Simulation summary

Crystal	Symmetry	Method	Remark	Formation energy per atom [eV atom⁻¹]
ordered In$_{0.2}$Al$_{0.4}$Ga$_{0.4}$Sb$_{0.6}$As$_{0.4}$	Cm, No. 8	OFR2	doubtful: it includes the strain energy of another functional's geometry	-0.26
In2AsB2P5	I-4m2	PBEsol	-	0.16